Computed values

r2SCAN+rVV10 gives a C atom (in C6H18N3Zr; bonded to 3 H and N; one of 6 alike) of reacted Zr(NMe2)4 (split into C6H18FN3Zr (with F from the slab, on O and Si) and C2H6N (on Si)) on α-cristobalite SiO2(101) with 4.9 F per nm² (coverage 0.61 per nm²) (remark: other products may be lower) a length of the shortest carbon–hydrogen bond of 1.08 angstrom, a longest C–H bond length of 1.10 angstrom, a bonded C–N distance of 1.47 angstrom and a vertical offset Δz from the highest non-H atom of the pre-adsorption surface of 1.6 angstrom.
r2SCAN+rVV10 predicts that a C atom (bonded to 3 H and C; C-C 1.55 Å) of intact adsorbed ZnEt2 on AlN(0001), with three F for every four top Al atoms (coverage 1.00 per nm²) (remark: the slab has an unscreened polarization field; at best metastable, as a reacted form is lower; a bond of the surface opens) has a length of the shortest carbon–hydrogen bond of 1.09 angstrom, a longest C–H bond length of 1.11 angstrom and a vertical offset Δz from the highest non-H atom of the pre-adsorption surface of 0.5 angstrom.
r2SCAN+rVV10 predicts that a C atom (in C4H13N2OZr; bonded to 3 H and N; one of 4 alike) of the adsorbed product of the step O-Zr(NMe2)3* + H2O → O-Zr(NMe2)2(OH)* + HNMe2 (earlier: Zr(NMe2)4 binds at O-H and loses NMe2 as HNMe2) on hydroxylated monoclinic HfO2 (-111) facet with 2.3 terminal OH and 2.3 μ-OH groups per nm² (areal coverage of 0.76 per square nanometer) (remark: the product may have lower forms) has a length of the shortest carbon–hydrogen bond of 1.09 angstrom, a longest C–H bond length of 1.10 angstrom, a bonded C–N distance of 1.48 angstrom and a vertical offset Δz from the highest non-H atom of the pre-adsorption surface of 1.1 angstrom.
r2SCAN+rVV10 gives a C atom (bonded to 3 H and Pt, and to Rh of the surface) of intact adsorbed Pt(MeCp)Me3 on clean Rh(111) surface (areal coverage of 1.01 per square nanometer) (remark: partly dissociated, with a bond stretched by over 18%) a length of the shortest carbon–hydrogen bond of 1.09 angstrom, a longest C–H bond length of 1.18 angstrom, a bonded C–Pt distance of 2.14 angstrom, an adsorbate–surface C–Rh bond length of 2.29 angstrom and a vertical offset Δz from the highest non-H atom of the pre-adsorption surface of 2.4 angstrom.
r2SCAN+rVV10 predicts that a C atom (in a molecule with no bond to the surface; bonded to 2 H, C and Ru; one of 2 alike) of intact adsorbed tricarbonyl(2,3-dimethylbutadiene)ruthenium on hydroxylated (0001) surface of α-Al2O3 with a bridging OH density of 15.3 nm⁻² (areal coverage of 0.73 per square nanometer) has a length of the shortest carbon–hydrogen bond of 1.08 angstrom, a longest C–H bond length of 1.09 angstrom, a bonded C–C distance of 1.44 angstrom, a bonded C–Ru distance of 2.20 angstrom and a vertical offset Δz from the highest non-H atom of the pre-adsorption surface of 3.1 angstrom.